wurtzite-structure (B4) CoO(0001) with 5.7 bridging OH per nm², standing in for the native oxide of cobalt, reaction O-H* + MoO2Cl2 → O-MoO2Cl* + HCl at a full inhibitor layer of butylphosphonic acid (bound by BuPO3H2 → PC4H10O3* + H*; 2.8 per nm²), less one molecule per cell,, in-plane cell area 1.40 nm² by HSE06-D3(BJ)//r²SCAN+rVV10 (remark: not checked against measurements) -> transition-state energy (relative to the separated reactants) -1.45 eV, activation barrier (from the adsorbed state) 0.69 eV, shift of the transition-state energy by the inhibitor (inhibited less uninhibited surface, each at its best site) 0.08 eV, reaction energy (from the separated reactants to the adsorbed products) -1.62 eV, reaction energy (from the separated reactants to the separated products) -1.23 eV
bare NiSi(010) slab cut from the Pnma cell with b as its shortest edge, reaction Hf(NMe2)4 → C8H23HfN4* + H* (by C-H scission; Hf(NMe2)4 = tetrakis(dimethylamido)hafnium) at a full inhibitor layer of aniline (bound by aniline → C6H6N* + H*; 2.7 per nm²), less one molecule per cell,, in-plane cell area 1.13 nm² by rev-vdW-DF2//r²SCAN+rVV10 (remark: not checked against measurements; an unconfirmed saddle; the slab has a lower form) -> transition-state energy (relative to the separated reactants) 0.35 eV, activation barrier (from the adsorbed state) 1.34 eV, shift of the transition-state energy by the inhibitor (inhibited less uninhibited surface, each at its best site) 2.07 eV
amorphous Al2O3 with 7.2 OH per nm², reaction MoCl5 → MoCl4* + Cl* at a full inhibitor layer of FC6H4NH2 (bound by FC6H4NH2 + OH* → C6H5NF* + H2O; 3.6 per nm²), 1.11 nm² cell by r²SCAN+rVV10 (remark: not checked against measurements; an unconfirmed saddle; one patch of a glass that a learned potential made; the slab has a lower form) -> transition-state energy (relative to the separated reactants) 0.09 eV, shift of the transition-state energy by the inhibitor (inhibited less uninhibited surface, each at its best site) 1.85 eV
a-HfO2 with an OH site density of 6.7 sites/nm², reaction O-H* + Si(nPr)Cl3 → O-Si(nPr)Cl2* + HCl (Si(nPr)Cl3 = trichloro(propyl)silane), in-plane cell area 1.19 nm² by HSE06-D3(BJ)//r²SCAN+rVV10 (remark: r2SCAN+rVV10 missed its lab check on barriers; a higher saddle may lie on the way; one patch of a glass that a learned potential made; other bonds change too; the saddle may be that of another motion) -> transition-state energy (relative to the separated reactants) -0.73 eV, largest barrier from a minimum on the path itself 0.91 eV
a-SiO2 with an OH site density of 4.1 sites/nm², reaction O-H* + RuCpEt(CO)2 → O-Ru(C5H5)(CO)2* + C2H6 (RuCpEt(CO)2 = dicarbonyl(cyclopentadienyl)(ethyl)ruthenium) at a full inhibitor layer of bis(dimethylamino)dimethylsilane (bound by SiMe2(NMe2)2 + H* → SiC4H12N* + C2H7N; 2.1 per nm²), in-plane cell area 1.45 nm² by HSE06-D3(BJ)//r²SCAN+rVV10 (remark: not checked against measurements; a structure isn't fully relaxed; from a constrained structure, not a true saddle; one patch of a glass that a learned potential made; the slab has a lower form) -> transition-state energy (relative to the separated reactants) 3.11 eV, activation barrier (from the adsorbed state) 3.92 eV, shift of the transition-state energy by the inhibitor (inhibited less uninhibited surface, each at its best site) 3.05 eV
clean Pt(111), reaction MoO2Cl2 → MoO2Cl* + Cl* at a full inhibitor layer of pyridine (bound by pyridine → C5H4N* + ½ H2; 4.2 per nm²), less one molecule per cell,, in-plane cell area 1.67 nm² by rev-vdW-DF2//r²SCAN+rVV10 (remark: not checked against measurements) -> transition-state energy (relative to the separated reactants) -1.16 eV, activation barrier (from the adsorbed state) 0.05 eV, shift of the transition-state energy by the inhibitor (inhibited less uninhibited surface, each at its best site) -0.07 eV, reaction energy (from the separated reactants to the adsorbed products) -1.27 eV
clean Ru(0001), reaction Ru(tmm)(CO)3 → C7H5O3Ru* + H* (by C-H scission; Ru(tmm)(CO)3 = tricarbonyl(trimethylenemethane)ruthenium) at a full inhibitor layer of butanoic acid (bound by nPrCOOH → C4H7O2* + ½ H2; 6.3 per nm²), less one molecule per cell,, in-plane cell area 1.57 nm² by rev-vdW-DF2//r²SCAN+rVV10 (remark: not checked against measurements; the inhibitors move aside, over an unknown barrier; the top may be a constrained point on the way into the layer) -> transition-state energy (relative to the separated reactants) 1.85 eV, shift of the transition-state energy by the inhibitor (inhibited less uninhibited surface, each at its best site) 4.88 eV
bare TiN(100), reaction [C3H7O]* + Ru(tmm)(CO)3 → [C3H7O]Ru(tmm)(CO)2* + CO (Ru(tmm)(CO)3 = tricarbonyl(trimethylenemethane)ruthenium) at a full inhibitor layer of isopropanol (bound by iPrOH → C3H7O* + ½ H2; 5.0 per nm²), 1.78 nm² cell by r²SCAN+rVV10 (remark: not checked against measurements; from a constrained structure, not a true saddle) -> transition-state energy (relative to the separated reactants) 5.67 eV, activation barrier (from the adsorbed state) 6.14 eV
bare Cu(111), reaction [C4H9S]* + SiH(NMe2)3 → NMe2* + [C4H9S]SiH(NMe2)2 (SiH(NMe2)3 = tris(dimethylamino)silane) at a full inhibitor layer of butanethiol (bound by BuSH → C4H9S* + ½ H2; 6.1 per nm²), 1.48 nm² cell by rev-vdW-DF2//r²SCAN+rVV10 (remark: not checked against measurements; a surface atom is drawn up, over an unknown barrier; an inhibitor lifts off the surface, over an unknown barrier; from a constrained structure, not a true saddle) -> transition-state energy (relative to the separated reactants) 4.46 eV, activation barrier (from the adsorbed state) 4.86 eV
amorphous Si3N4 film surface with NH2 and NH site densities of 4.3 and 4.3 nm⁻², respectively, reaction [C9H21NO3Si]H* + Ru(EtCp)2 → [C9H21NO3Si]Ru(EtCp)* + EtCpH (Ru(EtCp)2 = bis(ethylcyclopentadienyl)ruthenium) at a full inhibitor layer of (3-aminopropyl)triethoxysilane (bound by APTES → SiC9H22NO3* + H*; 1.7 per nm²), less one molecule per cell,, in-plane cell area 1.16 nm² by rev-vdW-DF2//r²SCAN+rVV10 (remark: not checked against measurements; its edge-sharing tetrahedra may be unusually reactive; one patch of a glass that a learned potential made; the slab has a lower form) -> transition-state energy (relative to the separated reactants) 2.17 eV, activation barrier (from the adsorbed state) 3.24 eV, reaction energy (from the separated reactants to the adsorbed products) 1.80 eV, reaction energy (from the separated reactants to the separated products) 2.44 eV
TiC (100), bare, reaction [C4H9S]* + Ru(EtCp)2 → EtCp* + [C4H9S]Ru(EtCp) (Ru(EtCp)2 = bis(ethylcyclopentadienyl)ruthenium) at a full inhibitor layer of butanethiol (bound by BuSH → C4H9S* + H*; 2.5 per nm²), in-plane cell area 1.21 nm² by r²SCAN+rVV10 (remark: not checked against measurements; from a constrained structure, not a true saddle) -> transition-state energy (relative to the separated reactants) 2.40 eV, activation barrier (from the adsorbed state) 3.43 eV
bare W(110), reaction MoO2Br2 → MoO2Br* + Br* at a full inhibitor layer of (dimethylamino)trimethylsilane (bound by SiMe3(NMe2) → SiC5H14N* + ½ H2; 2.0 per nm²), 1.48 nm² cell by r²SCAN+rVV10 (remark: not checked against measurements; a higher saddle may lie on the way) -> transition-state energy (relative to the separated reactants) -4.30 eV, activation barrier (from the adsorbed state) 0.37 eV, shift of the transition-state energy by the inhibitor (inhibited less uninhibited surface, each at its best site) 1.26 eV